DFT results

KCu4S4 (P-3m1) was studied in DFT-r2SCAN, where its bulk modulus equals 66 GPa.

Within DFT-HSE06, Al2CTe (I-42d) is found to have a net moment of 0.0 μB/atom.

Within DFT-r2SCAN, Mn2Al2Sb (C2/m) is found to have a largest atomic moment of 3.18 μB, a magnetisation of 0.00 T, a size of the spin polarisation at Fermi level of 0.00 % and a lead of parallel spins over the best other order of -89 meV per magnetic atom.

the thallium barium iodide TlBa3I7 (Cmcm) was studied in r2SCAN+rVV10, where its net moment equals 0.0 μB/atom.

Within DFT-r2SCAN, the (110) surface of magnesium thioaluminate (MgAl2S4) (Fd-3m) (remark: may be polar) is found to have a surface energy of 0.8 J/m2.

Within DFT-r2SCAN, the (100) surface of lanthanum germanide La3Ge5 (Fdd2) is found to have a work function of 3.4 eV.

The (110) surface of cerium rhodium silicide Ce4Rh12Si (Im-3m) was studied in DFT-r2SCAN, where its surface energy equals 1.9 J/m2.

Within QSGW with the vertex, Ga2SiTe (I-42d) is found to have a band gap by QSGW with the vertex of 1.61 eV and a least direct gap by QSGW with the vertex of 1.73 eV.

Within r2SCAN, against HSE06's band edges, N_i in Ca3SbBO3 (P6_3/mmc) is found to have a defect's acceptor level, above the valence-band top of 0.79 eV and a defect's deepest level, from the nearer band edge of 0.79 eV.

Within RPA, on RPBE's structures, the α-titanium (0001) surface (P6_3/mmc) (sites: 2) is found to have an adsorption energy of CO in the RPA of -3.07 eV.

the sodium copper zirconium selenide NaCuZrSe3 (Cmcm) (nonmagnetic calculation) was studied in DFT-r2SCAN, where its energy of formation equals -1.2 eV/atom.

Within DD-r2SCANH with spin-orbit coupling, the copper cadmium aluminum telluride CuCdAlTe3 (I-42d) is found to have an excess of the least direct gap over the band gap by DD-r2SCANH of 0.00 eV.